When a Zn atom (neighbours O at 1.95, 1.99, 2.01 and 2.01 Å; nearest metal In at 3.07 Å; 2.89 Å from the defect) at an O vacancy (charge +2; the missing O was bonded to 2 In and 1 Ga; nearest metals In at 1.4 Å, In at 2.5 Å, Zn at 2.9 Å, Ga at 3.0 Å and Zn at 3.3 Å) in amorphous In-Ga-Zn oxide (In:Ga:Zn = 5:1:3) is calculated with HSE06 ΔSCF on r2SCAN geometries (remark: not checked against measurements; a learned potential made the glass; includes a lasting rearrangement of the glass; without the cell's charged background, about 0.2 eV higher per unit of positive charge), the ΔE_B(Zn 2p) with respect to the pristine-film Zn average is -0.22 eV.